Simulation summary

compound & symmetry & system & theory & remark & result & measured \\
\hline
spinel CdSc2S4 & - & - & DFT (PBEsol) & without LO-TO splitting & highest-frequency Γ mode without LO–TO splitting 372 cm-1 & - \\
ordered CdSe0.75Te0.25 & P4/mmm & - & DFT-LDA & - & mean atomic volume 23.2 A^3/atom & - \\
Pb2Bi2Se5 & P-3m1 & +1% biaxial strain in the (0001) plane & rev-vdW-DF2 & - & unit-cell parameter a 4.289 Å; length of lattice vector c 16.57 Å; mass per unit volume 7.719 g/cm^3; mean nearest-neighbour distance 2.989 Å; minimum first-shell coordination distance d_min of Pb 3.065 Å; d_max from Pb to its first coordination shell 3.076 Å & unstrained Pb2Bi2Se5 (Pb2Bi2Se5 type, P-3m1): a = 4.22, c = 16.42 Å \\
GdZrPt6 & P63/mmc & - & PBE+U & - & largest local magnetic moment (spin contribution) 6.870 Bohr magnetons & - \\